Computed values

Q: What does r2SCAN give for Hf2AlGe3 (No. 38)?
A: The nearest-neighbour Al–Ge distance is 2.67 Å, the Ge–Ge nearest-neighbor distance is 2.68 Å and the nearest-neighbour Hf–Ge distance is 2.73 Å.